DFT results

film of F4̄3m InSb(110) on P4̄m2 InGaSb₂(100) [zincblende (110)]; r²SCAN+rVV10 with HSE06 band edges (remark: not checked against measurements); VBO (InSb relative to InGaSb₂) -0.06 eV; CBO (InSb relative to InGaSb₂) -0.08 eV
F4̄3m GaP(100)/Pnma BaCO₃(101); r²SCAN+rVV10; work of separation 0.72 J/m²; shortest interatomic distance across the interface 1.99 angstrom; interface dipole (ID) 2.25 eV
I-42d AgAlSe2(110) on I-42d CdGeAs2(110), fit 3; hybrid DFT (HSE06) (remark: this method missed its lab check); VBO (AgAlSe₂ relative to CdGeAs₂) -1.07 eV; CBO (AgAlSe₂ relative to CdGeAs₂) 0.79 eV
I4/mmm BaO2(001) on R-3 CaSnO3(10-14); r²SCAN+rVV10 with HSE06 band edges; VBO (BaO₂ relative to CaSnO₃) 1.11 eV; CBO (BaO₂ relative to CaSnO₃) 0.17 eV